Simulation summary

Compound, Symmetry, Case, Theory, Cell volume per atom [Å³ per atom]
Cu4Ru2NbTa, Pmm2, -1% uniaxial strain along [001], PBEsol, 13.4
AuY4AsSe2, P2/m, -0.8% uniaxial strain along [010], PBEsol, 23.7
Ga2BaTe4, Cccm, -, AM05, 35.2
PbHf, Cmcm, -, HSE06, 23.5